r2SCAN meta-GGA gives Ta2O5 (C2/m) (-1% biaxial strain in the (100) plane) a lowest zone-center optical phonon frequency (negative if imaginary) of 85.34 cm⁻¹, a mean high-frequency relative permittivity of 3.562 and an orientationally averaged refractive index in the long-wavelength limit of 1.887. In the lab, unstrained Ta2O5 (phase not stated) shows an electronic permittivity of 4.84 (from refractive index squared) and a refractive index of 2.28 (at 400 nm).
DFT (PBEsol) gives Sn6SeTe5 (C2/m) a lowest zone-center optical phonon frequency (negative if imaginary) of 12.84 cm⁻¹.
PET-MAD-S 1.6 (machine-learned potential) predicts that Ag2RaCl6 (Immm) has a lowest zone-center optical phonon frequency (negative if imaginary) of 42.77 cm⁻¹.
DFT (PBEsol) gives Al2GaPdIr2Ti3 (Amm2) a lowest zone-center optical phonon frequency (negative if imaginary) of 94.89 cm⁻¹.
HSE06 hybrid DFT predicts that NbScGe (P4/nmm) has a lowest zone-center optical phonon frequency (negative if imaginary) of 125.3 cm⁻¹.
r2SCAN meta-GGA gives Al2Ga2PN3 (Pmm2) a lowest zone-center optical phonon frequency (negative if imaginary) of 125.7 cm⁻¹.
r2SCAN meta-GGA gives Sc5SbBi4 (Immm) a lowest zone-center optical phonon frequency (negative if imaginary) of 46.58 cm⁻¹.
DFT (PBEsol) gives CoCeGe3 (I4mm) a lowest zone-center optical phonon frequency (negative if imaginary) of 110.3 cm⁻¹.
MACE-MPA-0 (machine-learned potential) predicts that Pd3Ba2 (Immm) (using the Sr2Pd3 cell parameters) has a lowest zone-center optical phonon frequency (negative if imaginary) of 69.61 cm⁻¹.
r2SCAN meta-GGA predicts that Mg2PN3 (Cmc21) (ε_biax = +2% in the (100) plane) has a lowest zone-center optical phonon frequency (negative if imaginary) of 232.2 cm⁻¹, a directionally averaged lattice thermal conductivity κL at 300 K of 25.77 W/m-K and an average lattice thermal conductivity of the isotopically pure crystal at 300 K of 26.41 W/m-K.
PET-MAD-S 1.6 (machine-learned potential) gives In2Y2S (R-3m) (under biaxial strain of +2% in the (0001) plane, other dimensions fixed) a lowest zone-center optical phonon frequency (negative if imaginary) of 38.58 cm⁻¹.
DFT-LDA gives TlMgAsCl6 (P312) (using the MgTlSbCl6 cell parameters) (remark: doubtful: it relaxed to a cell whose proportions differ from the given one's by over 8%) a lowest zone-center optical phonon frequency (negative if imaginary) of 29.87 cm⁻¹.
DFT (PBEsol) gives AuNa4IBrCl (P2/m) (+0.8% [001] uniaxial strain) a lowest zone-center optical phonon frequency (negative if imaginary) of 30.36 cm⁻¹, a mean high-frequency relative permittivity of 3.784 and an orientationally averaged refractive index in the long-wavelength limit of 1.945.
PET-OMAD-S (machine-learned potential) predicts that Ga2In2NSb3 (P3m1) has a lowest zone-center optical phonon frequency (negative if imaginary) of 24.38 cm⁻¹.
DFT-LDA gives Hf2N2Se (P63/mmc) a lowest zone-center optical phonon frequency (negative if imaginary) of 55.54 cm⁻¹.
r2SCAN meta-GGA predicts that NbV2Zn3 (C2/m) (on the lattice of NbV2Al3) has a lowest zone-center optical phonon frequency (negative if imaginary) of 131.2 cm⁻¹.
PET-OMAD-S (machine-learned potential) predicts that HfCu4Te4 (I-42m) has a lowest zone-center optical phonon frequency (negative if imaginary) of 57.31 cm⁻¹.
r2SCAN meta-GGA gives Zn2Ag (P-3m1) (using the PtZn2 cell parameters) a lowest zone-center optical phonon frequency (negative if imaginary) of 91.19 cm⁻¹.
HSE06 hybrid DFT predicts that Cu2Ni (I4/mmm) (-1.6% [110] uniaxial strain) has a lowest zone-center optical phonon frequency (negative if imaginary) of 142.7 cm⁻¹.
r2SCAN meta-GGA gives ZnCuAgGeTe4 (I-4) a lowest zone-center optical phonon frequency (negative if imaginary) of 41.77 cm⁻¹, a directionally averaged lattice thermal conductivity κL at 300 K of 3.256 W/m-K, a κph(300 K) perpendicular to the c axis of 3.450 W/m-K, a c-axis lattice thermal conductivity at 300 K of 2.869 W/m-K and an average lattice thermal conductivity of the isotopically pure crystal at 300 K of 3.295 W/m-K.
DFT (PBEsol) gives AgBaI5Br (P1) a lowest zone-center optical phonon frequency (negative if imaginary) of 27.14 cm⁻¹.
MACE-MPA-0 (machine-learned potential) predicts that Co3Fe2Mn (P4/mmm) (ε_biax = +1.2% in the (110) plane) has a lowest zone-center optical phonon frequency (negative if imaginary) of 136.1 cm⁻¹.
r2SCAN meta-GGA predicts that Ni2Ta (Cmmm) (using the TaRh2 cell parameters) has a lowest zone-center optical phonon frequency (negative if imaginary) of -57.78 cm⁻¹.
WC predicts that Cu2YMg (Fm-3m) has a lowest zone-center optical phonon frequency (negative if imaginary) of 90.04 cm⁻¹.
r2SCAN meta-GGA predicts that PbTiZrN2 (Cmcm) (using the ZrTiPbO2 cell parameters) has a lowest zone-center optical phonon frequency (negative if imaginary) of 19.09 cm⁻¹.
r2SCAN meta-GGA predicts that In5Ga2P5As2 (R3m) (+0.75% biaxial strain in the (0001) plane) has a lowest zone-center optical phonon frequency (negative if imaginary) of 31.17 cm⁻¹.
HSE06 hybrid DFT gives Li2Ta3 (I4/mmm) a lowest zone-center optical phonon frequency (negative if imaginary) of 90.39 cm⁻¹.
DFT (PBEsol) gives RuW2Ta (C2/m) a lowest zone-center optical phonon frequency (negative if imaginary) of 65.66 cm⁻¹, an electron-phonon coupling parameter of 0.585 and an electronic mean free path ℓ at 300 K of 5.617 nm.
PET-OMAD-S (machine-learned potential) gives BeHg5Se4Te2 (P3m1) a lowest zone-center optical phonon frequency (negative if imaginary) of 13.49 cm⁻¹.
DFT (PBEsol) gives Pb5SrTe6 (C2/m) (under an applied pressure of 4.5 GPa) a lowest zone-center optical phonon frequency (negative if imaginary) of 32.15 cm⁻¹.
rVV10 gives GaSe (C2/m) a lowest zone-center optical phonon frequency (negative if imaginary) of 50.37 cm⁻¹.
HSE06 hybrid DFT gives In2GaNaCl6 (R-3) a lowest zone-center optical phonon frequency (negative if imaginary) of 36.97 cm⁻¹.